Calculated properties

Q: What does r²SCAN + SOC give for GaCuV2 (P4/mmm)?
A: The magneto-crystalline anisotropy energy E_MCA is 0.018 meV per magnetic atom.

Task: estimate the r²SCAN + SOC result for holes in CaTe2O5 (P21/c) (remark: The holes are so heavy that they may hop rather than move in bands, which the calculation assumes).
Answer: maximum PF/τ at 300 K 6.3 ×10¹⁰ W/(m K² s), maximum PF/τ at 600 K 7.7 ×10¹⁰ W/(m K² s) and maximum PF/τ at 900 K 8.4 ×10¹⁰ W/(m K² s)

Task: estimate the DFT-r2SCAN result for the 193Ir Mössbauer spectrum of SnIrY (Pnma).
Answer: Ir Mössbauer ΔE_Q 4.07 mm/s, electric field gradient V_zz at Ir 25.5 ×10²¹ V/m² and asymmetry parameter η of the Ir EFG tensor 0.45

Task: estimate the r²SCAN+rVV10 result for the 197Au Mössbauer spectrum of Cs8AuI3Br4 (R-3m).
Answer: Au Mössbauer ΔE_Q 0.14 mm/s, electric field gradient V_zz at Au 1.33 ×10²¹ V/m² and asymmetry parameter η of the Au EFG tensor 0.00

Task: estimate the r²SCAN + SOC result for IrRuMnGe (F-43m).
Answer: μ_orb of Mn (spins ∥ [1 −1 1]) 0.045 μB, μ_orb of Mn (spins ∥ [110]) 0.048 μB and μ_orb of Ru (spins ∥ [110]) -0.014 μB

Task: estimate the DFT-r2SCAN result for ordered In0.25Al0.75N (Cm).
Answer: rms displacement of In along the a axis at 298 K 0.062 angstrom, rms displacement of In along the b axis at 298 K 0.062 angstrom, u_rms,∥c(In, 298 K) 0.060 angstrom, rms displacement of Al along the a axis at 298 K 0.059 angstrom, rms displacement of Al along the b axis at 298 K 0.058 angstrom and u_rms,∥c(Al, 298 K) 0.058 angstrom

Task: estimate the DFT-r2SCAN result for Pt4Rh3Mn2 (C2/m).
Answer: electric field gradient V_zz at Mn -0.27 ×10²¹ V/m² and asymmetry parameter η of the Mn EFG tensor 0.60

Task: estimate the r²SCAN + SOC result for CrZnY2O6 (P-1).
Answer: orbital magnetic moment of chromium with spins along [0.83 0.63 1] -0.039 μB and orbital magnetic moment of chromium with spins along [1 −0.17 0] -0.037 μB

Q: What does G0W0 and the Wannier-Mott model, for the lowest exciton, which may be dark or indirect give for In3Ru (P42/mnm) (on the r2SCAN structure) (remark: estimated for the indirect exciton, with the direct one at 0.88 eV, and with the binding by the Wannier–Mott model)?
A: The calculated optical energy gap is 0.47 eV.

Task: estimate the DFT-r2SCAN result for the 193Ir Mössbauer spectrum of PdIr2Mg3GdLa2 (Amm2).
Answer: Ir Mössbauer ΔE_Q 2.73 mm/s, electric field gradient V_zz at Ir 17.3 ×10²¹ V/m² and asymmetry parameter η of the Ir EFG tensor 0.36

Q: What does DFT-r2SCAN give for AuAgBr2F3 (P-1)?
A: The electric field gradient V_zz at Au is -6.73 ×10²¹ V/m², the asymmetry parameter η of the Au EFG tensor is 0.06, the unsigned quadrupole coupling constant (QCC) of Au is 89.1 MHz and the highest-frequency Au NQR line is 44.6 MHz.

Q: What does r²SCAN+rVV10 give for HgCuAgGeSe4 (I-4)?
A: The unsigned quadrupole coupling constant (QCC) of Ge is 0.791 MHz and the highest-frequency Ge NQR line is 0.132 MHz.

Task: estimate the r²SCAN+rVV10 with HSE06 band edges result for P-3m1 Ge2As2Te5(0001) on Cmcm TlI(010) (remark: this method missed its lab check).
Answer: conduction band offset of Ge2As2Te5 with respect to TlI -0.90 eV

Task: estimate the DFT-r2SCAN result for NiSrN (P4/mmm).
Answer: K_0 94 GPa

Task: estimate the DFT-r2SCAN result for PdIrLa2P2 (P-6m2).
Answer: unsigned quadrupole coupling constant (QCC) of Ir 714 MHz and highest-frequency Ir NQR line 357 MHz

Q: What does DFT-r2SCAN give for Zn8Au6Mg (R-3)?
A: The electric field gradient V_zz at Au is -10.2 ×10²¹ V/m² and the asymmetry parameter η of the Au EFG tensor is 0.33.

Q: What does r²SCAN+rVV10 with HSE06 band edges give for the palmierite-type Ba3V2O8(01-12)/tetragonal Bi2OS2(001) heterojunction?
A: The valence band offset of Ba3V2O8 with respect to Bi2OS2 is -2.38 eV and the conduction band offset of Ba3V2O8 with respect to Bi2OS2 is 2.30 eV.

Q: What does HSE06 + SOC give for the In0.125Al0.375Ga0.5N/In0.3125Al0.4375Ga0.25N heterojunction grown on GaN(0001) (remark: this method failed a lab check: barrier for holes)?
A: The valence band offset of In0.125Al0.375Ga0.5N with respect to In0.3125Al0.4375Ga0.25N is -0.164 eV.

Task: estimate the r²SCAN with HSE06 band edges result for a substitutional Al impurity at the Hf site (Al_Hf) in Hf2BaO5 (C2/m) (site 4i at 0.29 0 0.13, in the growth that favours it most).
Answer: formation energy (charge 0, Fermi level at VBM) 1.27 eV and formation energy (charge -1, Fermi level at VBM) 2.22 eV

Q: What does DFT-r2SCAN give for Rb2KHgF5 (Immm)?
A: The electric field gradient V_zz at Hg is 2.50 ×10²¹ V/m², the asymmetry parameter η of the Hg EFG tensor is 0.75, the unsigned quadrupole coupling constant (QCC) of Hg is 23.4 MHz and the highest-frequency Hg NQR line is 12.7 MHz.

Task: estimate the r²SCAN with HSE06 band edges result for a substitutional Ni impurity at the Hf site (Ni_Hf) in tetragonal perovskite strontium hafnium oxide (in the growth that favours it most) (remark: further charges may be stable; The perfect crystal gains by a distortion that a defect or a carrier set off in another calculation, so it is probably unstable at 0 K, and these numbers are for the undistorted form).
Answer: midgap formation energy -0.29 eV

Q: What does r²SCAN+rVV10 with HSE06 band edges give for a substitutional Zr impurity at the Pr site (Zr_Pr) in ErPrH2Cl4 (P-6m2)?
A: The number of unpaired electrons outside 4f shells in charge state -1 is 2.

Q: What does r²SCAN with HSE06 band edges give for a substitutional Nb impurity at the W site (Nb_W) in WSrON2 (P1) (site 1a at 0.64 0.62 0.11, in equilibrium with the phases into which the crystal would decompose)?
A: The midgap formation energy is 0.99 eV.

Task: estimate the DFT-r2SCAN result for Cs3VO8C (Cm) (at 300 K).
Answer: lattice thermal conductivity κ_L of an individual 100 nm crystallite along the a axis 0.42 W/m-K and κ_L along c in a single 100 nm grain 0.56 W/m-K

Task: estimate the r²SCAN + SOC result for ordered Hf0.5Zr0.5Co (P4/mmm).
Answer: orbital moment per Hf atom (M ∥ c) -0.020 μB, orbital moment per Hf atom (M ∥ a) -0.013 μB, orbital moment per Zr atom (M ∥ a) -0.014 μB and orbital moment per Co atom (M ∥ a) 0.060 μB

Q: What does DFT-r2SCAN give for the 193Ir Mössbauer spectrum of IrTi6N4 (Cmcm)?
A: The Ir Mössbauer ΔE_Q is 3.70 mm/s, the electric field gradient V_zz at Ir is 21.4 ×10²¹ V/m² and the asymmetry parameter η of the Ir EFG tensor is 0.89.

Task: estimate the r²SCAN + SOC result for Pt3Ni3Sc2 (Pmmm).
Answer: MAE per unit volume 0.074 MJ/m³ and magneto-crystalline anisotropy energy E_MCA 0.017 meV per magnetic atom

Task: estimate the DFT-r2SCAN result for PdAlIrO6 (P-31c).
Answer: electric field gradient V_zz at Ir 13.2 ×10²¹ V/m² and asymmetry parameter η of the Ir EFG tensor 0.00

Q: What does DFT-r2SCAN give for AuAg6Mg (P4/mmm)?
A: The electric field gradient V_zz at Au is 4.45 ×10²¹ V/m² and the asymmetry parameter η of the Au EFG tensor is 0.00.

Q: What does DFT-r2SCAN give for AgFe2Sc6 (Immm)?
A: The Curie temperature is 495 K.

Task: estimate the r²SCAN + SOC result for free carriers (electrons) in ordered PbZr0.4Ti0.6O3 (Pmm2).
Answer: thermoelectric power at 300 K and a carrier density of 1e+18 cm⁻³ -655 uV/K, thermoelectric power at 300 K and a carrier density of 1e+19 cm⁻³ -457 uV/K, thermoelectric power at 300 K and a carrier density of 1e+20 cm⁻³ -260 uV/K and thermoelectric power at 300 K and a carrier density of 1e+21 cm⁻³ -59 uV/K

Q: What does r²SCAN with HSE06 band edges give for W on Ga's site in wurtzite GaN (P63mc) (remark: further charges may be stable)?
A: The transition level ε(2+/+) measured from the VBM is 1.98 eV and the transition level ε(2+/+) measured down from the CBM is 1.22 eV.